Computed values

## Σ21 (111) twist grain boundary in fluorite CoSi2
r²SCAN results
nearest-neighbour Co–Co spacing (minimum): 2.67 angstrom
minimum Co-Si distance: 2.17 angstrom
nearest-neighbour Si–Si spacing (minimum): 2.27 angstrom